Simulation summary

SevenNet-0 (machine-learned potential) run on Cs2AuCdO (space group P21/m), (010) face, film thickness 4.9 Å finished: γ_surf = 0.12 J/m²
PBEsol run on AuGaTe3 (space group P-1), (010) face, film thickness 6.4 Å finished: γ_surf = 0.22 J/m²